First-principles data

When an In atom (neighbours O at 2.13, 2.15, 2.18, 2.18, 2.22 and 2.24 Å; nearest metal Zn at 2.97 Å; 2.58 Å from the defect) at interstitial H (charge 0; as H on metal; nearest metals Zn at 1.7 Å, Zn at 2.2 Å, Zn at 2.6 Å, In at 2.6 Å and Zn at 2.6 Å) in amorphous In-Zn-O with In:Zn = 1:5 is calculated with HSE06 on r2SCAN geometries (remark: a learned potential made the glass; this form is never the stable one in HSE06), the l = 0 component of the spin population in the atom's PAW augmentation sphere is -0.003 electrons, the p-orbital spin population in the atom's PAW sphere is -0.003 electrons and the local d spin magnetization in the PAW sphere is -0.001 electrons.

When the CHCHCHCHCHCHCHCH + O → CHCHCHCHCHCHCCH + OH reaction with all species adsorbed on Cu(111) is calculated with optB88-vdW//rev-vdW-DF2 (remark: the same calculation in rev-vdW-DF2 missed its lab check), the E_a relative to separately adsorbed reactants is 1.21 eV.

When Mo(CO) adsorbed on Mo(321) is calculated with rev-vdW-DF2, the nearest-neighbor distance from adsorbate Mo to surface Mo is 2.50 angstrom, the nearest surface Mo distance from adsorbate C is 2.15 angstrom, the nearest surface Mo distance from adsorbate O is 2.16 angstrom, the intramolecular Mo–C bond length of the adsorbed species is 2.11 angstrom and the intramolecular C–O bond length of the adsorbed species is 1.40 angstrom.

When Cr on Si's site in beta-Si3N4 in P63/m is calculated with r2SCAN, the Q_Bader(Cr), q = +1 is 1.87 e, the Q_Bader(Cr), q = 0 is 1.80 e, the Q_Bader(Cr), q = -1 is 1.65 e and the Q_Bader(Cr), q = -2 is 1.37 e.

When the reaction Ti(NMe2)3* → Ti(NMe2)2* + NMe2* (further dissociation; following Ti(NMe2)4 → Ti(NMe2)3* + NMe2*; the grafted Ti is bonded to three Ir of the surface) on clean (111) surface of Ir (surface supercell of 1.02 nm²) is calculated with transition-state theory on r2SCAN+rVV10 (remark: not checked against measurements), the log k (base 10, s⁻¹), 100 °C is -1.1, the log k (base 10, s⁻¹), 200 °C is 1.9, the log k (base 10, s⁻¹), 300 °C is 3.8 and the log k (base 10, s⁻¹), 400 °C is 5.2.

When LiGe in I41/a (structure optimized with r2SCAN) is calculated with PBEsol + Boltzmann transport with a constant relaxation time (remark: the same calculation in r2SCAN missed its lab check on Hall coefficients for a constant mean free path; a component's sign depends on the scattering that is assumed), the ordinary R_H (B ∥ a, B → 0, 295 K) is -0.109 ×10⁻¹⁰ m³/C, the initial slope dρ_H/dB of the ordinary Hall resistivity at 295 K for B ∥ c (negative if electron-like) is 20.1 ×10⁻¹⁰ m³/C and the ordinary R_H at 295 K (low-field limit, directional average, negative if electron-like) is 6.63 ×10⁻¹⁰ m³/C.

When an O atom (bonded to 3 Zn at 1.84 to 1.94 Å) in amorphous Ga-Zn-O with Ga:Zn = 1:1 (no defects, quench #1) is calculated with r2SCAN (remark: such values missed their lab check; a learned potential made the glass), the ¹⁷O quadrupolar coupling constant C_Q is 4.12 MHz and the EFG tensor asymmetry is 0.69.

We ran CCSD(T)//ωB97X-D3(BJ) on the gas-phase dissociative electron attachment e⁻ + B(OEt)2 → B(OEt)⁻ (as loosely held pieces) + OEt (remark: not checked against measurements; a structure keeps a stray imaginary mode) and found that its E_th (thermochemical, 0 K) is 2.71 eV.